Simulation summary

| compound | symmetry | system | method | remark | result | experimental value |
|---|---|---|---|---|---|---|
| Sc4GaS2 | Cmcm | (023) surface | r2SCAN+rVV10 | - | surface formation energy 1.31 J/m2 | - |
| Li2HgSnSe4 | I-42m | - | r2SCAN+rVV10 | - | shear modulus G 14 GPa; E-modulus 37 GPa | - |
| MgHg2CdTe4 | I-4 | - | HSE | - | computed min. direct gap 1.21 eV | - |
| Ta4GaC2 | Cmcm | - | r²SCAN | - | bulk modulus K 250 GPa | - |
| W5N6 | P63/mcm | - | r²SCAN | - | computed electronic band gap 0.00 eV | - |
| YAg16Ga15Te8S24 | P1 | - | r2SCANh | - | computed band gap including spin-orbit coupling 1.95 eV; density ρ 5.07 g/cm3; formation energy ΔEcp relative to the most competing phases 46 meV per atom | - |
| Rh4Zn3Sb | I4/mmm | - | r²SCAN | - | net magnetic moment μ 0.00 Bohr magnetons per atom | - |
| FeZrSbO6 | P312 | - | HSE | - | computed min. direct gap 3.70 eV; density ρ 5.87 g/cm3; formation energy ΔEcp relative to the most competing phases 51 meV per atom | - |
| Ag2MgSiTe4 | I-42m | - | r2SCAN+rVV10 | - | formation energy per atom -0.29 eV atom⁻¹ | - |
| chalcopyrite copper thiogallate | I-42d | - | r²SCAN | - | density ρ 4.41 g/cm3; formation energy ΔEcp relative to the most competing phases -68 meV per atom; cohesive energy (E_coh) 3.87 eV atom⁻¹ | density 4.4 g/cm³ (gallite) |
| Ba7CrNb4V4O24 | C2 | - | HSE | - | formation energy per atom -2.90 eV atom⁻¹ | - |
| Ag2HgGeTe2S2 | Pmn2_1 | - | r2SCAN+rVV10 | - | formation energy per atom -0.18 eV atom⁻¹ | - |
| Y3AlN | Pm-3m | interstitial H | r²SCAN | - | binding energy of an extra hydrogen atom to the host lattice 0.01 eV; relaxation volume of one H interstitial -0.1 Å^3; net spin moment change of the simulation cell after inserting one hydrogen atom 0.00 Bohr magnetons | - |
| Sc3Al2B2 | Cmmm | - | r²SCAN | - | volume per atom 15.1 Å3/atom | - |
| Bi2SnTe4 | R-3m | - | rev-vdW-DF2 | - | formation energy per atom -0.25 eV atom⁻¹ | formation enthalpy -170.5 kJ/mol (298 K, EMF) |
| CaNiF5 | C2/c | - | r²SCAN | - | elongation of the Wulff polyhedron 1.05; ECS flatness 1.19; Wulff-averaged surface energy 0.522 J/m2; formation energy at a particle size of 5 nm -2.841 eV atom⁻¹; equilibrium morphology sphericity 0.87 | - |
| LaIn3S6 | P2_1/m | neutral S vacancy defect, S-rich | r²SCAN | - | formation enthalpy 1.94 eV | - |
| TiMn2Ga5 | I4/mmm | - | r²SCAN | - | volume per atom 14.6 Å3/atom | - |
| (010) AgCdGaTe3 surface | Cm | - | the study of adsorption in HSE06 (starting from r2SCAN+rVV10's structures) | - | HSE06 adsorption energy of O 1.77 eV; HSE06 adsorption energy of S 0.56 eV; E_ads(O) − E_ads(S) (HSE06) 1.22 eV | - |
| Ca2AgSbO6 | P2_1/c | - | r2SCAN+rVV10 | - | volume per atom 12.9 Å3/atom | - |
| Y16VMo15O48 | P-1 | - | r2SCAN+U | - | bulk modulus K 185 GPa | - |
| (010) brownmillerite-type Sr2In2O5 surface | - | - | r²SCAN | with the H2O split | H2O adsorption energy at a metal or metalloid cation site -2.44 eV | - |
| SrCd3O4 | Cmmm | - | HSE | - | computed electronic band gap 1.43 eV | - |
| ThTa2O7 | C2/m | - | r²SCAN | - | self-trapped hole (STH) level above Ev 2.20 eV; energy gain upon hole self-trapping 0.82 eV | - |
| barium tetragermanate (BaGe4O9) | P321 | (10-10) surface | r²SCAN | - | surface formation energy 1.22 J/m2 | - |
| La3AcO4Cl4 | Pmm2 | - | r2SCAN+rVV10 | - | bulk modulus K 79 GPa | - |
| BiCo2O6 | P4_2/mnm | - | r²SCAN | - | net magnetic moment μ 0.31 Bohr magnetons per atom | - |
| (101) Cu2InGaTe4 surface | I-4 | - | r2SCAN+rVV10 | - | surface formation energy 0.53 J/m2 | - |
| ZrTi3 | P63/mmc | (10-10) surface | r²SCAN | - | surface formation energy 1.98 J/m2 | - |
| (010) GdSn2 surface | Cmcm | - | r²SCAN | on the Gd side of (010), next to Gd | EFS(NH3 dissociation, adjacent fragments, r²SCAN) -1.17 eV | - |
| Sc3Ge6N11 | P4bm | - | HSE | - | computed min. direct gap 3.76 eV | - |
| (111) MgPtIn surface | F-43m | - | RPBE | on the Mg side of (111), with the saddle 0.07 eV below the gas | dissociative adsorption barrier of gas-phase H2O (RPBE) 0.00 eV | - |